Within DFT-r2SCAN, an In atom (with a share of the trapped electrons; neighbours O at 2.09, 2.14 and 2.18 Å; nearest metal In at 2.90 Å; 3.9 Å from the defect) at an O vacancy holding one H (charge -1; as H on metal; the missing O was bonded to 2 Ga and 1 Zn; nearest metals Ga at 1.8 Å, Ga at 1.9 Å, Zn at 2.4 Å, Zn at 3.1 Å and Zn at 3.3 Å) in amorphous InGaZnO4 of low density (5.24 g/cm³) (remark: such values missed their lab check, which had only other elements; a learned potential made the glass; metals trap two of the electrons, and in HSE06 such forms are almost never as stable as charge +1; the sign means little, as η is near 1) is found to have a ¹¹⁵In quadrupolar coupling constant C_Q of 442 MHz and a quadrupole asymmetry parameter η of 0.89.